Crystal; Symmetry; Functional; Normalized first moment of the occupied Se 4p projected density of states about E_F [eV]; Number of 3p electrons per sulfur atom in filled states; Normalized first moment of the occupied S 3p projected density of states about E_F [eV]
MnIn2Se2S2; R3m; r²SCAN+rVV10; -3.38; 4.8; -3.42